ordered Hf0.25Ti0.75C (space group Cmmm) | DFT-r2SCAN | volume: 11 Å³/atom